Computed values

## amorphous phase of In-Ga-Zn-O with 5:1:6 cation stoichiometry, 30 In atoms, defect-free, melt-quenched sample 7
DFT (r2SCAN) results
remark: not checked against measurements; a learned potential made the glass
standard deviation of per-atom In 1s binding-energy shifts in the initial-state approximation: 0.28 eV
min. In 1s ΔEB (initial state, vs. mean): -0.53 eV
most positive initial-state In 1s chemical shift from the average binding energy of these indium atoms: 0.54 eV